Calculations on CsGeClBr2 [#99] with DFT (PBEsol) yield an atomic volume of 31.9 A^3/atom.
Calculations on CuAuS2F2 [#13] (2/2 superlattice) with HSE06+D3(BJ) (remark: doubtful: it relaxed to a cell whose proportions differ from the given one's by over 8%) yield a formation energy per atom of -0.54 eV atom⁻¹.